At the r²SCAN+rVV10 level, O4SiSn (Cmcm) shows an E_f of -2.4 eV atom⁻¹.

At the r²SCAN+rVV10 level, Sc2SeTe2 (Fddd) shows an E_f of -1.6 eV atom⁻¹.

According to r²SCAN+U, Nb2O5Ti (P6_3/mmc) has an E_f of -2.6 eV atom⁻¹.

At the DFT-r2SCAN level, BaN4Ti2Zn (Pc) shows an E_f of -1.3 eV atom⁻¹.

At the r²SCAN+rVV10 level, CrTe4V (P2_1/c) shows an E_f of -0.4 eV atom⁻¹.

According to r²SCAN+U, Fe6GaIn7O21 (Pm) has an E_f of -1.8 eV atom⁻¹.

According to DFT-r2SCAN, Mo2PdCu (Pmma) has an E_f of 0.0 eV atom⁻¹.

At the r²SCAN+U+rVV10 level, Ga2O4SnV (P2_1/m) shows an E_f of -1.8 eV atom⁻¹.